Q: What does HSE06 give for BCu2GaS4 (I-4, #82)?
A: The theoretical least direct gap is 3.10 eV, the theoretical band gap with spin-orbit coupling is 3.10 eV, the density is 4.23 g/cm³ and the energy above competing phases is 9 meV/atom.

Q: What does HSE06 give for magnesium iodate (Mg(IO3)2) (P3, #143)?
A: The theoretical least direct gap is 5.09 eV.